Calculated properties

Cu (Fm-3m), atomic fluorine adsorbed on the (111) surface, unreconstructed vicinal (332), close-packed B-type steps (triangular microfacet), terrace width 11.7 Å, one F per 7.6 Å of step length, F at a step site bound to 1 step-edge Cu; GGA-PBEsol; vertical distance above the unrelaxed step edge: 1.49 Å; signed horizontal distance from the ideal, unrelaxed step edge (downhill positive): 0.86 Å; shortest fluorine-copper distance: 1.80 Å
anatase TiO2 with 2 Ce for Ti in 8 formula units, one quasi-random cell, stress-free; HSE06 on r2SCAN+rVV10 geometries (remark: the same calculation in r2SCAN+rVV10 missed its lab check; the rutile cell is partly reconstructed; the anatase cell is partly reconstructed; these methods wrongly put other TiO2 phases below rutile); ΔE vs. rutile: -191.2 meV per formula unit
gaseous RuCl(NH2)⁺, quartet, cation of: amidochlororuthenium; ωB97M-V//ωB97X-D3(BJ) (remark: the doublet is spin-contaminated, so the true gap may differ much); change in electronic energy from quartet to doublet: 0.28 eV
amorphous In-Ga-Zn-O (In:Ga:Zn = 1:1:4), O atom (bonded to 2 Ga and 1 Zn; 2.90 Å from the defect) at an O vacancy (charge 0; the missing O was bonded to 2 Ga and 1 Zn; nearest metals Ga at 1.4 Å, Ga at 1.6 Å, Zn at 1.7 Å, Ga at 3.1 Å and Ga at 3.5 Å); r²SCAN (remark: not checked against measurements; a learned potential made the glass; with the core hole its sign may differ); O 1s XPS binding energy shift (initial-state approximation) referenced to the mean of all O sites in the defect-free film: -0.04 eV; O 1s binding energy shift in the initial-state approximation, relative to the same atom without the defect: 0.01 eV
Ru(0001)-(2×2)-O (0.25 ML, hcp sites), reaction Hf(NEtMe)4 → Hf(NEtMe)3* + NEtMe* (Hf(NEtMe)4 = tetrakis(ethylmethylamido)hafnium), in-plane cell area 1.01 nm², pressure of the gas 10 Pa; transition-state theory on rev-vdW-DF2//r2SCAN+rVV10 (remark: this method missed its lab check on sticking probabilities; crowded by its periodic images); log10 k_fwd (k_fwd in s⁻¹, adsorbed reactant) at 250 °C: 11.5
ZnInGaO4 (R3m), interstitial Li, ordered approximant, 1e20 defects/cc, each with charge +1, excl. free-carrier scattering, directional avg.; PBEsol (partly with r2SCAN force constants) + T-matrix and Boltzmann transport (remark: the same calculation in r2SCAN missed its lab check on dopants that give free carriers; the defect's scattering is probably a little low; the real, disordered material conducts heat much less well); κph at 300 K for a 20 nm phonon-boundary scattering length: 4.88 W/(m K); κph at 300 K for a 100 nm phonon-boundary scattering length: 8.35 W/(m K); κph at 300 K for a 1000 nm phonon-boundary scattering length: 14.3 W/(m K)
HfN (Fm-3m), W diffusion by exchange with a vacancy, Hf-substitutional, in a pair with V_Hf, rich limits at Δμi = 0 or zero vacancy formation energy, whichever is reached first, without other compounds; r²SCAN (remark: this method missed its lab check; diffusion in real samples may be far faster); activation energy of diffusion with equilibrium vacancies, Hf-rich: 4.96 eV; activation energy of diffusion with equilibrium vacancies, N-rich: 4.07 eV
HCl on amorphous Si3N4 bearing NH2 and NH at 4.3 and 4.3 per nm², respectively, intact molecule, surface coverage 0.86 nm^-2; RPA+rSE@PBEsol//r2SCAN+rVV10 (remark: not checked against measurements; one small patch, and a learned potential made the glass; the surface is metastable, as it has a lower form; at best metastable, as a reacted form is lower in r2SCAN+rVV10); adsorbate binding energy Eb (more negative = stronger binding): -0.23 eV
Ta(NH2)(HF)F(ads) on nitrogen-terminated ε-TaN(10-11); rev-vdW-DF2 (remark: this method missed its lab check); E_f (vs. Ta(s), HF(g), NH3(g), H2(g)): -3.71 eV
clean Si(111)-2×2 with adatoms, band of the Si-P stretch of PH2 bonded to Si (mixed with the motion of the slab's own bonds; one mode per cell) at the reacting site after the step PH3(g) → PH2* + H* (at an adatom and the nearest rest atom (bare Si and bare Si)), 1.5 nm² per periodic cell; GGA-PBEsol (remark: not checked against measurements; the product may have lower forms; rough, from few k-points); per-cell infrared absorption intensity summed over x and y in the surface plane: 0.0 km/mol
OH-terminated α-cristobalite SiO2(101), 4.9 single SiOH/nm², reaction O-WCl4* + AlHMe2 → O-WHCl3* + AlMe2Cl (ligand swap with a co-reactant; following O-H* + WCl5 → O-WCl4* + HCl; the grafted W is bonded to one O and one OH of the surface), in-plane supercell area 1.63 nm²; RPBE//r2SCAN+rVV10 (remark: not checked against measurements); energy barrier measured from the adsorbed state: 0.26 eV; ETS − E(separated reactants): -1.04 eV; activation energy of the reverse reaction starting from the adsorbed products: 0.19 eV; ΔE‡_overall, largest rise from any state to a subsequent one, desorption step included: 0.26 eV
m-HfO2, Mo-on-Hf substitution, μ_tot(q = +1) = 1 μB, μ_tot(q = 0) = 2 μB; r²SCAN (remark: the host also self-traps holes; from an extrapolated curve; such barriers missed their lab check, and real ones can be far lower); height of the crossing point above the initial-state minimum in the configuration coordinate diagram, hole capture at q = 0: 0.43 eV
gaseous BrF2, name: bromine difluoride; ωB97M-V//ωB97X-D3(BJ); Br 4p character of the added electron's orbital in the geometry-optimised anion: 71 %; F 2p character of the added electron's orbital in the geometry-optimised anion: 29 %; RMS radius of the excess-electron orbital in the relaxed anion: 1.5 Å
unsupported (101) nanosheet comprising 6 cationic layers of t-ZrO2 (P42/nmc), 3.6 × 3.6 × 5.2 Å cell setting, bare surfaces, 2 Zr replaced by Y in the topmost cation layer and 1 O removed from the slab per 45 Å² cell; r2SCAN+rVV10 (remark: this method missed its lab check; the doped film is only metastable with the dopants in the middle); E_seg(Y) relative to the slab's central layers (negative means segregation is preferred): -0.543 eV per Y
Si/Ti-terminated C54-TiSi2(131) with one Si atom 4.6 Å below the surface replaced by Cl, lattice parameters a < b < c; rev-vdW-DF2 (remark: this method missed its lab check on pure metals); substitution energy of Cl for Si (Cl referenced to gas-phase HCl minus ½ H2, Si to solid Si): 1.55 eV
8-formula-unit anatase TiO2 supercell with 1 Hf substituted for Ti, (001) film at +2% biaxial strain, space group P2, the ideal anatase cell's axes a ≤ b; PBEsol on r2SCAN+rVV10 geometries (remark: not checked against measurements); average a-axis dynamical effective charge of oxygen: -3.09 e; mean O BEC along b: -3.09 e; mean Z*cc(O): -2.84 e
amorphous InGaO_x (In/Ga = 1/1), O atom (of a hydroxyl; neighbours Ga at 2.06 Å (which has 5 O), In at 2.25 Å (5 O); H at 0.980 Å; 0.98 Å from the defect) at interstitial H (charge -1; as a hydroxyl; nearest metals Ga at 2.5 Å, In at 2.6 Å, Ga at 2.8 Å, In at 3.2 Å and In at 3.3 Å); HSE06 ΔSCF on r2SCAN geometries (remark: a learned potential made the glass; metals trap two of the electrons, and in HSE06 such forms are almost never as stable as charge +1; without the cell's charged background, about 0.2 eV higher per unit of positive charge); XPS chemical shift ΔEb of the O 1s level relative to its mean in the defect-free film: 0.33 eV
B1 BaO, stress-free, space group Fm-3m; HSE06 on r2SCAN+rVV10 geometries (remark: not checked against measurements); calculated electronic band gap: 3.31 eV
gas-phase dissociative ionization e⁻ + GaCl(NMe2) → Ga(NMe2)⁺ + Cl + 2 e⁻; B2GP-PLYP-D3(BJ)//ωB97X-D3(BJ) (remark: not checked against measurements); thermochemical onset at 0 K: 9.89 eV
gas-phase reaction MoO2Br2 + Si(NH2)4 → MoO2(NHSi(NH2)3)Br + HBr, second reactant: a molecular model of an amino group; surface modeled: silicon nitride; ωB97M-V//ωB97X-D3(BJ) (remark: another of the model's groups binds in the highest saddle, which may lie too low); Eckart tunneling coefficient of the highest-lying transition state at 100 °C: 1; Eckart tunneling coefficient of the highest-lying transition state at 200 °C: 1; Eckart tunneling coefficient of the highest-lying transition state at 300 °C: 1; Eckart tunneling coefficient of the highest-lying transition state at 400 °C: 1
F-terminated β-Ga2O3(010) (11.6 F/nm²), ligand transfer F* + Ga(CH3)3 → CH3* + GaF(CH3)2, which hands CH3 to a top Ga atom (originally bonded to 3 F and 2 O), 1.37 nm² slab cell; r2SCAN+rVV10 (remark: this method missed its lab check on barriers; no saddle was found; the barrier from the intact adsorbed state is unknown; the surface is metastable, as it has a lower form); activation energy referenced to the starting configuration of the path: 0.00 eV
cassiterite (SnO2), Co-on-Sn substitution; r²SCAN (remark: this charge state isn't settled); distance between Co and its nearest neighbor O in the -1 charge state: 2.00 Å; magnitude of the Co displacement from its lattice site for defect charge -1: 0.00 Å
Si–O bond cleavage in Si(OH)F2-OSiH3 (a cluster model of SiO2) by HF2⁻ in aqueous solution, 1 further explicit water, etchant at 1 mol/L, associative path; PBE0-D3(BJ)/SMD//B3LYP-D4 (remark: this method missed its lab check; with so few waters the separated reactants lie too high, so the etchant seems too reactive); Gibbs free energy of the reactant complex relative to the separated reactants at 25 °C: 9.8 kJ mol⁻¹; ΔG at 25 °C from the separated reactants to the first transition state (Si–F bond formation with hydrogen transfer): 23.5 kJ mol⁻¹; ΔG(INT) vs. separated reactants (adduct, 25 °C): -3.4 kJ mol⁻¹; free-energy change from the separated reactants to the second transition state (Si–O bond scission accompanied by hydrogen transfer) at 25 °C: 34.7 kJ mol⁻¹; relative Gibbs energy of the post-reaction complex (25 °C, separated reactants as zero): -16.3 kJ mol⁻¹
gaseous IO2, name: iodine dioxide; ωB97X-D3(BJ); charge on the I atom from Hirshfeld population analysis (HPA): 0.70 e; Hirshfeld charge on each O atom: -0.35 e; spin population (Hirshfeld) of the iodine atom: 0.43; Hirshfeld spin population on each O atom: 0.29
Be-doped tetragonal (P42/nmc) Hf0.5Zr0.5O2 with Be on 3.12% of cation sites and compensating vacancies on 1.56% of O sites, fully relaxed, single Zr16Hf15BeO63 SQS; GGA-PBEsol (remark: not checked against measurements); calculated electronic band gap (counting any defect levels): 4.05 eV
MoSi2 (C11b), (112)[1-10] symmetric tilt GB, Sn on Mo site, A = 0.82 nm² per solute; RPBE (remark: not checked against measurements); free-surface minus interface segregation energy per solute atom (Rice-Wang, negative = embrittling), with the most stable site on either fracture surface: -3.20 eV
gas-phase dissociation AlH(NEtMe) → Al(NEtMe) + H; ωB97M-V//ωB97X-D3(BJ) (remark: not checked against measurements); BDE at 0 K: 1.61 eV
Rh (Fm-3m), vacancy; r2SCAN + defect scattering theory; Δρ0/c in the dilute limit: 3.42 μΩ cm per at.%
Al,Ti-codoped polar orthorhombic (Pca2_1) HfO2 with Al on 6.25% and Ti on 3.12% of the cation sites and compensating vacancies on 1.56% of the O sites, zero stress, single Hf29Al2TiO63 SQS cell, homogeneous polarization switching with polar and spacer layers interchanged; r2SCAN+rVV10; average anion displacement relative to the cations: 0.465 Å; Z* of an anion averaged over its travel: -1.94 e
perovskite SrTiO3 with 1 Ti replaced by Nb and 1 O by N in a supercell of 8 formula units, most favorable arrangement found, cell and ions relaxed, space group P1, pseudo-cubic axes with a ≤ b ≤ c, monodomain fixed-strain response at 0 K; r2SCAN+rVV10 with PBEsol's Born charges and ε∞ (remark: this method missed its lab check; a very soft mode makes the permittivity uncertain along one axis; the cell is polar, so this may be a frozen ferroelectric's response; omits the quantum motion that keeps real SrTiO3 non-polar); lowest principal static dielectric constant: 68.6; intermediate principal static dielectric constant: 216; largest eigenvalue of the static dielectric tensor: 411
Al5Mo (R-3c), substitutional Al on the Mo sublattice paired with a single Mo vacancy; RPBE + transition-state theory with r2SCAN vibrations (remark: the same calculation in r2SCAN missed its lab check on diffusion in compounds); log₁₀ of the defect's own diffusivity parallel to c (cm²/s, not multiplied by defect concentration) at 300 °C: -36.2
amorphous InZnO_x (In/Zn = 1/5), O atom (bonded to 4 Zn at 1.92 to 2.12 Å) (the higher in coupling of 2 such), no defects, quench #1; LAK on r2SCAN geometries (remark: such values missed their lab check; a learned potential made the glass); ¹⁷O C_Q: 2.89 MHz